Computed values

| Crystal | Symmetry | System | Theory | Integrated molar absorption coefficient of the strongest IR line from 50 to 140 cm⁻¹ [km/mol per formula unit] | Total IR intensity per unit volume between 50 and 140 cm⁻¹ [km/mol per Å³] | Relative contribution of the most intense infrared peak in the range 50–140 cm⁻¹ to the total intensity of the whole spectrum [%] | Maximum zone-center phonon frequency without the nonanalytic correction [cm^-1] |
|---|---|---|---|---|---|---|---|
| monoclinic Na5Cu3Ti4O12 | C2/m, monoclinic | window: 50 140 | r2SCAN+U | 14 | 0.13 | 0.00 | 748 |